DFT results

Calculations on Zn2CdMgS4 (space group P3m1, #156) with DFT (PBEsol) yield a formation energy of -0.89 eV per atom.
With r2SCAN+rVV10, we obtain for MnCu6O8 (space group I4/mmm, #139) a density of states within about 0.4 eV of the Fermi level of 0.350 states/eV per atom, a spin polarisation near the Fermi level of 7.36 % and a largest spin moment on one atom of 3.978 μB.
With DFT (PBEsol), we obtain for a film, in (100) orientation, of GaAuNi2 (about 9 Å thick (on the ordered crystal's own axes)) a work function of 4.50 eV.
With DFT (PBEsol), we obtain for a neutral Zr vacancy defect (Vac_Zr) in a sheet of ZrS2Br2 (30-atom cell) an ionization potential of 6.14 eV.